DFT results

the reaction Al(CH3CH(CH2)CH3)2(EtCp)* → Al(CH3CH(CH2)CH3)(EtCp)* + CH3CH(CH2)CH3* on Al-terminated Ni2Al3(10-11) by optB88-vdW//rev-vdW-DF2 (remark: the same calculation in rev-vdW-DF2 missed its lab check; an adsorbate's ring lies on the surface, and has nearly left its metal; the barrier may be too low, as DFT didn't follow the whole path) -> transition-state energy relative to the adsorbed reactant 0.67 eV
3C-SiC (F-43m, #216), antisite C on the Si sublattice neighboring a P substitutional on Si, 3C polytype, charge +1, Cs symmetry, local vibrational mode: the highest of 6, mostly of atoms other than the defect's C and P, in a phonon gap by r2SCAN (remark: its lab check passed, but had no case like this) -> harmonic frequency shift on substituting ¹³C for ¹²C at a neighbouring site 1.69 Å from the defect C atom -5.1 cm⁻¹
β-Ga$_{2}$O$_{3}$ (C2/m, #12), Ca substitutional on Ga neighboring an In substitutional on Ga, charge 0, spin 1/2, on the Ga site with 6 O at a mean 2.00 Å and the Ga site with 6 O at a mean 2.00 Å, about C1 symmetry, nucleus: In with 6 O at 2.08 to 2.21 Å, part of the defect, 5.03 Å from the atom with the most spin by PBEsol on HSE06 geometries -> NQCC of ¹¹⁵In 133 MHz, integrated spin magnetization in the atom's Voronoi volume 0.000 electrons
bulk rock salt (Fm-3m) GaN by r2SCAN+rVV10 (remark: not checked against measurements) -> volume per cation 18.76 Å³, energy relative to bulk wurtzite (P63mc) 867.8 meV per cation
free-standing (-111) slab of monoclinic (P21/c) HfO$_{2}$ with 6 cation layers, H$_{2}$O-covered faces (2 per face), doped with 2 Y on Hf sites and 1 O vacancy per 44 Å² cell, dopants at the film center by PBEsol on r2SCAN+rVV10 geometries (remark: not checked against measurements; sensitive to the arrangement of H) -> magnitude of the dopant-induced change in the vacuum potential step across the slab 0.45 eV
amorphous InGaZnO$_{4}$, Ga atom (bonded to 4 O; 2.49 Å from the defect) at an O vacancy (charge +2; the missing O was bonded to 1 In, 1 Ga and 2 Zn; nearest metals Zn at 2.2 Å, Zn at 2.4 Å, Ga at 2.5 Å, In at 2.6 Å and Ga at 3.5 Å) by r2SCAN (remark: not checked against measurements; a learned potential made the glass; without the cell's charged background, about 0.2 eV higher per unit of positive charge; with the core hole its sign may differ) -> initial-state Ga 1s core-level binding energy shift relative to the Ga average in the defect-free film 0.33 eV, initial-state contribution to the Ga 1s binding energy shift, referenced to the same atom with no defect present 0.16 eV
AlN, Y substitutional on Al, charge +1, spin 1/2, about Cs symmetry, nucleus: N with 3 Al at 1.85 to 1.88 Å and 1 Y at 2.14 Å, 3.68 Å from the atom with the most spin, mean of 2 alike by r2SCAN on HSE06 geometries (remark: in a test radical the isotropic part was over 25% off the all-electron value) -> a$_{iso}$(¹⁴N) 1.84 MHz, ¹⁴N dipolar HFCC A$_{dip}$ (A∥ = A$_{iso}$ + 2A_dip) 2.07 MHz
migration of atomic oxygen into the Ru(10-15) stepped surface, 4.9 at./nm² of adsorbed O (5 per simulation cell), surface-to-subsurface migration of the weakest-bound atom between its most stable sites, final depth up to 2.15 Å, others as surface spectators by BEEF-vdW on rescaled rev-vdW-DF2 geometries (remark: not checked against measurements) -> overall energy barrier without zero-point correction 2.04 eV
ZnO, Li substitutional on Zn neighboring a N substitutional on O, charge -1, spin 1/2, about C3v symmetry, nucleus: Zn with 1 N at 1.93 Å and 3 O at 1.98 to 2.02 Å, 1.93 Å from the atom with the most spin, mean of 3 alike by HSE06 (remark: the isotropic part lacks core polarization) -> ⁶⁷Zn principal hyperfine coupling constant (smallest in magnitude) -22.1 MHz, intermediate-magnitude principal value of the ⁶⁷Zn hyperfine tensor -24.6 MHz, largest-magnitude principal value of the ⁶⁷Zn hyperfine tensor -30.3 MHz
Ir(111), with a quarter layer of O in fcc hollows (2×2), band of the skeletal bend at C bonded to three C and Pt (mixed with the Pt-C stretch of CH bonded to two C, Ir and Pt; the lower in wavenumber of 2 such; one mode per cell) at the reacting site after the step Pt(MeCp)Me3 → C9H15Pt* + H* (Pt(MeCp)Me3 dissociates at a C-H bond of the ring's methyl), 1.0 nm² cell by r2SCAN+rVV10 (remark: not checked against measurements; the product may have lower forms) -> IR intensity per cell with the field normal to the surface 10 km/mol
SiO$_{2}$ on polar GaN surfaces, N atom (bonded to 1 Ge at 1.78 Å and 3 Ga at 2.04 to 2.06 Å; bonded to the added Ge; 1.3 Å into the GaN from the interface at the Ga face (0001) of GaN) at a Ga dangling bond (backed by three N) with Ge in place of the Ga (charge +2; 1.2 Å into the GaN from the interface at the Ga face (0001) of GaN) in a stack by HSE06 (remark: one small model of the interface) -> ground-state intrinsic atomic orbital charge q$_{IAO}$ of N -0.84 e
Rh(111) (clean surface), F atom (in F5W; bonded to W, and to Rh of the surface; one of 2 alike) of the adsorbed product of the step WF6 → WF5* + F*, adsorbed at an areal density of 1.01/nm² by r2SCAN+rVV10 (remark: the product may have lower forms) -> fluorine–tungsten bond length 1.96 Å, r(F_ads–Rh_surf) 2.26 Å, height h above the top non-H atom of the adsorbate-free slab 2.2 Å
a-InGaO (In:Ga = 3:1), O atom (bonded to 3 In at 2.03 to 2.08 Å), quenched structure 8, no defects by HSE06 on r2SCAN geometries (remark: such values missed their lab check; a learned potential made the glass) -> ¹⁷O quadrupolar coupling constant C_Q 6.65 MHz
a-InGaO (In:Ga = 1:2), O atom (bonded to 3 Ga; 3.93 Å from the defect) at an O vacancy holding one H (charge -1; as H on metal; the missing O was bonded to 1 In and 3 Ga; nearest metals Ga at 1.4 Å, Ga at 2.0 Å, Ga at 2.3 Å, In at 3.1 Å and Ga at 3.3 Å) by LAK on r2SCAN geometries (remark: such values missed their lab check; a learned potential made the glass; metals trap two of the electrons, and in HSE06 such forms are almost never as stable as charge +1) -> ¹⁷O quadrupolar coupling constant C_Q 3.09 MHz
Mo$_{3}$Al (Pm-3n, #223), W dissolved, chemical potentials bounded by the elemental phases or spontaneous vacancy formation, competing compounds not considered by PBEsol on r2SCAN geometries (remark: the same calculation in r2SCAN missed its lab check) -> activation energy for Mo-vacancy-mediated diffusion at equilibrium under Mo-rich conditions, referenced to the most stable site 6.82 eV, activation energy for Mo-vacancy-mediated diffusion at equilibrium under Al-rich conditions, referenced to the most stable site 6.51 eV
product complex formed when YCl$_{3}$ exchanges ligands with Al(N(CH$_{3}$)$_{2}$)3 in the gas phase, giving Y(N(CH$_{3}$)$_{2}$)Cl$_{2}$ and Al(N(CH$_{3}$)$_{2}$)2Cl, 2S+1 = 1 by ωB97X-D3(BJ) -> Y–Cl distance (bond broken in the reaction) 4.72 Å, Y-Cl MBO (bond broken on reaction) 0.00, Al–N distance (bond broken in the reaction) 1.94 Å, Al-N MBO (bond broken on reaction) 0.64, d(Y–N) for the bond formed by the reaction 2.30 Å, Y-N Mayer bond order (bond formed by the reaction) 0.52
α-Al2O3 (R-3c), interstitial Fe, charge +2, atom: Al with 6 O at 1.83 to 1.98 Å and 1 Fe at 2.22 Å, 2.2 Å from the defect by HSE06 ΔSCF on r2SCAN geometries (remark: such values missed their lab check, which had only other elements; the ground state's spin is unsure) -> Al 2p core-level shift relative to the perfect crystal 0.89 eV
added carbon atom in amorphous Ti$_{35}$Al$_{15}$N$_{50}$, one supercell, at the highest saddle point of the lowest-barrier percolating path, neighbors N 1.81, Ti 2.00, Ti 2.02, Ti 2.06, Ti 2.19, Ti 2.24 Å, no zero-point energy by r2SCAN (remark: not checked against measurements; an unconverged hop may be higher; for H in metallic glasses such barriers are mostly above the measured ones; a learned potential made the glass) -> Q$_{perm}$ per atom, from diamond 3.13 eV
Ga adatom on Pd(100) by transition-state theory on r2SCAN+rVV10 with PBEsol's prefactor (remark: this method missed its lab check on barriers; the slab's magnetism may be an artefact; the prefactor is assumed, and may be tenfold off) -> single-path rate of place exchange between adatom and surface atom at 25 °C 1.0 s⁻¹, single-path rate of place exchange between adatom and surface atom at 100 °C 380 s⁻¹, single-path rate of place exchange between adatom and surface atom at 250 °C 310000 s⁻¹, single-path rate of place exchange between adatom and surface atom at 400 °C 1.3e+07 s⁻¹
Ti$_{2}$N (P4$_{2}$/mnm, #136), He at a vacancy trap on the N sublattice, He adjacent to 4 Ti by r2SCAN -> He LVM energy (lowest of 3 modes, fixed host) 46 meV, second-lowest of the three local vibrational mode energies of He (host atoms fixed) 52 meV, highest vibrational mode energy ħω of He (host atoms fixed) 70 meV
alpha-quartz SiO$_{2}$, S substitutional on O neighboring a F interstitial defect, lowest formation energy configuration for each q by DD-r2SCAN (remark: not checked against measurements) -> V$_{rel}$ (q = 0) 43.6 Å³
bare Co(0001), I atom (bonded to 3 Co of the surface; one of 4 alike) of reacted SiI4 (split into Si (on Co) and 4 × I (on Co)), coverage 1.19 per nm² by r2SCAN ΔSCF on r2SCAN+rVV10 geometries (remark: not checked against measurements; other products may be lower) -> I 3d5/2 binding energy shift relative to I bonded to Si in gas-phase SiI$_{4}$ (work function of the adsorbate-free surface added) -2.02 eV, I 3d5/2 BE shift, initial-state part (adsorbate-free surface WF added, reference: I bonded to Si in gas-phase SiI$_{4}$) 0.57 eV, electronic relaxation part of the work-function-corrected iodine 3d5/2 XPS shift vs. I attached to Si in SiI$_{4}$ vapour (Φ of the adsorbate-free surface added) -2.59 eV
clean (-111)-oriented monoclinic HfO$_{2}$ surface, surface Hf atom (bonded to 6 O, and to I of the adsorbate; 1.4 Å below the adsorbate-free surface's top heavy atom; one of 4 alike) beside reacted TiI4 (split into I3Ti (on Hf and O) and I (on Hf)), adsorbed at an areal density of 0.76/nm² by PBEsol ΔSCF on r2SCAN+rVV10 geometries (remark: its lab check passed, but had no case like this; other products may be lower; less sure for a transition metal in a compound) -> Hf 4f7/2 binding energy shift relative to the substrate peak 0.13 eV
the aqueous conversion of [Ce(NO2)(H2O)7]²⁺ (distorted capped square antiprismatic, doublet, ligand bound by 2 O) to [Ce(NO2)(H2O)8]²⁺ (tricapped trigonal prismatic, doublet, ligand bound by 1 N), balanced by liquid water; ligand, in any protonation state: nitrite by r2SCAN-D4/SMD//B3LYP-D4 with no outer waters (remark: not checked against measurements; Ce's f orbital was held fixed, which can move it by several kJ/mol) -> standard Gibbs free energy change at 25 °C 17.1 kJ/mol